DFT results

| Crystal | Method | Remark | Highest optical phonon frequency at Γ [cm⁻¹] |
|---|---|---|---|
| ThCr2Si2-type BaPd$_{2}$As$_{2}$ | PET-OMat-S (machine-learned potential) | without LO-TO splitting | 164 |